Calculated properties

a 3-atom Pt cluster on θ-TaN(0001), with a full layer of NH in the places of the next N (lowest form found, unreacted with the surface) was studied in PBEsol (remark: the same calculation in r2SCAN+rVV10 missed its lab check; rests on an intact structure that is metastable against reacting with the surface; an idealized termination), where its cluster binding energy per atom vs. separated adatoms on the surface (positive = bound) equals 1.40 eV, its energy cost of splitting off one atom as an isolated adatom equals 2.26 eV and its formation energy per atom with respect to bulk metal equals 2.74 eV. the SiH₃SiH₂–H bond-breaking step Si₂H₆* → SiH₃SiH₂* + H* on Si-terminated NbSi₂(101̄2) with 7.8 CH₃O nm⁻² preadsorbed (1.53 nm² of surface per periodic cell) was studied in optB88-vdW//rev-vdW-DF2 (remark: not checked against measurements; the surface itself rearranges; an adsorbed state may be short-lived; it may split as it lands), where its energy of reaction with all species adsorbed separately equals 0.77 eV. Within r²SCAN ΔSCF, a beryllium–silicon defect pair (Be_{B}–Si_{B}) in cubic boron monoarsenide (charge 0, atom: As with 2 B at 2.04 Å, 1 Be at 2.13 Å and 1 Si at 2.26 Å, 2.1 Å from the defect) (remark: such values missed their lab check; one k-point can split like atoms by about 0.3 eV) is found to have an As 3d core-level shift relative to the perfect crystal of -0.37 eV, an initial-state term of ΔEB(As 3d) (defective minus perfect crystal) of -0.38 eV and a core-hole screening component of the arsenic 3d XPS chemical shift vs. the defect-free crystal of 0.01 eV. Within r²SCAN+rVV10, a top Sc atom (originally bonded to 5 F) carrying 1 NH2 (the surface has 1 F fewer) on ScF₃(100) slab at its fivefold-coordinated site (simulation cell with a 1.62 nm² cross-section parallel to the surface) (remark: includes a rearrangement of the surface) is found to have a Sc Bader charge of 2.25 e, a Q_Bader(ligands, total) of -0.62 e, a displacement of the Sc atom away from the surface of -0.02 angstrom, a bond length from the Sc atom to its nearest bonded surface atom of 2.01 angstrom and a number of surface atoms still bonded to the Sc atom of 5. Gold on the yttrium site in cubic yttrium(III) oxide (space group Ia3̄, No. 206) (24d site, 6-fold O coordination, mean distance 2.28 Å) was studied in DD-RSH-CAM (remark: this charge state isn't settled), where its d_min(Au–O), q = -4 equals 2.47 angstrom and its displacement of Au from the lattice site in charge state -4 equals 1.34 angstrom. Within binary-encounter-Bethe (BEB) theory on G0W0 levels//ωB97X-D3(BJ), gaseous MnH(CO)5 (name: pentacarbonylhydridomanganese) (remark: not checked against measurements) is found to have a ⟨σ_ion v⟩ for Maxwellian electrons at kT_e = 2 eV of 3.8e-16 m³/s, a ⟨σ_ion v⟩ for Maxwellian electrons at kT_e = 3 eV of 2.8e-15 m³/s, a ⟨σ_ion v⟩ for Maxwellian electrons at kT_e = 5 eV of 1.8e-14 m³/s and a ⟨σ_ion v⟩ for Maxwellian electrons at kT_e = 10 eV of 1.1e-13 m³/s. Within transition-state theory with Eckart tunneling on CCSD(T)//ωB97X-D3(BJ), the gas-phase reaction TiF₄ + CH₃SH → Ti(CH₃S)F₃ + HF (remark: the same calculation in ωB97M-V missed its lab check on rates; its basis overbinds saddles with such heavy atoms, so the barrier is probably too low) is found to have a log₁₀ of the second-order rate constant (cm³ molecule⁻¹ s⁻¹) in the infinite-pressure limit at 100 °C of -24.2, a log₁₀ of the second-order rate constant (cm³ molecule⁻¹ s⁻¹) in the infinite-pressure limit at 200 °C of -22.0, a log₁₀ of the second-order rate constant (cm³ molecule⁻¹ s⁻¹) in the infinite-pressure limit at 300 °C of -20.5 and a log₁₀ of the second-order rate constant (cm³ molecule⁻¹ s⁻¹) in the infinite-pressure limit at 400 °C of -19.4. the tetragonal polymorph of ZrO₂ (P42/nmc) with 6.25% of its cation sites taken by Ba and 12.5% by Ta (0 GPa, Zr₂₆Ta₄Ba₂O₆₄ quasirandom supercell, single configuration) was studied in HSE06 (remark: not checked against measurements; the tetragonal cell is distorted, and is tetragonal only on average), where its shortest edge length of the pseudo-cubic unit cell equals 5.148 angstrom, its pseudocubic lattice parameter bpc, with apc ≤ bpc ≤ cpc equals 5.177 angstrom and its longest cell edge in the pseudocubic setting equals 5.193 angstrom. Within PBE0-D3(BJ)/SMD//B3LYP-D4, the wet-etch step in which HF in water breaks the Ge-O bond of Ge(OH)₃-OSiH₃ (cluster model of the oxide formed on SiGe) (with 1 more explicit water and 1 M etchant, adduct-forming associative path) (remark: this method missed its lab check) is found to have a Gibbs energy of activation at 25 °C taken as the largest increase from the reactants or any preceding minimum of 48.4 kJ mol⁻¹ and a log10 of the Eyring rate constant per bond (s⁻¹) at 25 °C and 1 M etchant of 4.3. gaseous V(NH2)3 (name: triamidovanadium) was studied in binary-encounter-Bethe (BEB) theory on G0W0 levels//ωB97X-D3(BJ) (remark: not checked against measurements), where its ⟨σ_ion v⟩ for Maxwellian electrons at kT_e = 2 eV equals 6.6e-16 m³/s, its ⟨σ_ion v⟩ for Maxwellian electrons at kT_e = 3 eV equals 4.3e-15 m³/s, its ⟨σ_ion v⟩ for Maxwellian electrons at kT_e = 5 eV equals 2.3e-14 m³/s and its ⟨σ_ion v⟩ for Maxwellian electrons at kT_e = 10 eV equals 1e-13 m³/s. Within r2SCAN, a Ga atom (bonded to 5 O at 1.85 to 2.17 Å) in amorphous 2:1:2 indium-gallium-zinc oxide (non-defective cell, melt-quench realization 5) (remark: such values missed their lab check; a learned potential made the glass) is found to have a ⁷¹Ga QCC (C_Q) of -17.7 MHz and a ηQ of 0.73. The recoil ejection of Ge from the surface of initially clean Ge(100)-p(2×2) (asymmetric dimers) with 1.6 O/nm² added (outward normal kick, Ge site with 3 Ge-Ge and 2 Ge-O bonds to the surface, 0.82 Å down from the uppermost atom, 1.28 nm² surface cell at 0 K) was studied in r²SCAN+rVV10 on r²SCAN geometries (remark: the same calculation in r2SCAN missed its lab check on differences between elements' cohesive energies), where its frozen-geometry removal energy E_rem of neutral Ge equals 8.02 eV.